DFT results

SnTi2O6 in P4_2/mnm, #136 was studied in r2SCAN+rVV10, where its frequency of the softest optical mode at the Brillouin-zone center equals -38 cm⁻¹ and its highest phonon frequency at Γ with the non-analytical term correction equals 801 cm⁻¹. Within DFT (r2SCAN), YZr5O12 in P1 is found to have a frequency of the softest optical mode at the Brillouin-zone center of 91 cm⁻¹. BaRhBi2 in Cmcm was studied in DFT (PBEsol), where its frequency of the softest optical mode at the Brillouin-zone center equals 25 cm⁻¹, its maximum zone-center phonon frequency without the nonanalytic correction equals 182 cm⁻¹ and its root-mean-square vibrational frequency equals 101.6 cm⁻¹. MnMg3S4 in P-43m, #215 was studied in DFT (r2SCAN), where its frequency of the softest optical mode at the Brillouin-zone center equals 110 cm⁻¹. AlGd3O6 in Cmc2_1, #36 was studied in r2SCAN+rVV10, where its frequency of the softest optical mode at the Brillouin-zone center equals 74 cm⁻¹. VMgO3 in P-1, #2 was studied in r2SCAN+U, where its frequency of the softest optical mode at the Brillouin-zone center equals 209 cm⁻¹. Within DFT (r2SCAN), MoYO3 in Pnma, #62 is found to have a frequency of the softest optical mode at the Brillouin-zone center of 58 cm⁻¹. stannite SnZnAg2S4 was studied in r2SCAN+rVV10, where its frequency of the softest optical mode at the Brillouin-zone center equals 41 cm⁻¹, its highest phonon frequency at Γ with the non-analytical term correction equals 360 cm⁻¹ and its max. principal static dielectric constant εs equals 10.1. BaCo2(PO4)2·H2O in C2, #5 was studied in r2SCAN+U, where its frequency of the softest optical mode at the Brillouin-zone center equals -183 cm⁻¹. Within DFT (r2SCAN), FeCa2O3Br in P4/nmm, #129 is found to have a frequency of the softest optical mode at the Brillouin-zone center of 46 cm⁻¹. Within r2SCAN+U, FeMg3O4 in C2/m, #12 is found to have a frequency of the softest optical mode at the Brillouin-zone center of 142 cm⁻¹. Within r2SCAN+rVV10, CdCaF4 in I4_1/amd, #141 is found to have a frequency of the softest optical mode at the Brillouin-zone center of 105 cm⁻¹ and a highest phonon frequency at Γ with the non-analytical term correction of 447 cm⁻¹. NiBiO3 in P-1, #2 was studied in r2SCAN+U, where its frequency of the softest optical mode at the Brillouin-zone center equals 73 cm⁻¹. Within r2SCAN+D4, GaGeTe in R-3m is found to have a frequency of the softest optical mode at the Brillouin-zone center of 41 cm⁻¹, a highest phonon frequency at Γ with the non-analytical term correction of 297 cm⁻¹ and a max. principal static dielectric constant εs of 13.26. Ti2AlO5 in Cmc2_1, #36 was studied in r2SCAN+U, where its frequency of the softest optical mode at the Brillouin-zone center equals 142 cm⁻¹. Within DFT (r2SCAN), FeLa3O6 in Cmc2_1, #36 is found to have a frequency of the softest optical mode at the Brillouin-zone center of 67 cm⁻¹.